DFT results

- PdK₂Se₂ in Immm, No. 71: r2SCAN+D3(BJ) calculated band gap 1.04 eV
- ordered Sc₀.₂₅In₀.₅Al₀.₂₅N in R3m, No. 160, +2% (0001) biaxial strain: vdW-DF3-opt1 calculated band gap 1.47 eV
- Al2Sc3N5 in C2/m: HSE06 hybrid DFT calculated band gap 1.57 eV
- ordered K₀.₂₅Rb₀.₇₅SrBi in I4mm, No. 107: optPBE-vdW calculated band gap 0.69 eV